Simulation summary

According to r2SCAN0, BeHg2STe2 in P63mc has a theoretical band gap of 0.70 eV.
According to r2SCAN, Cu2HgSnS3Te in Cm has a theoretical band gap of 0.00 eV.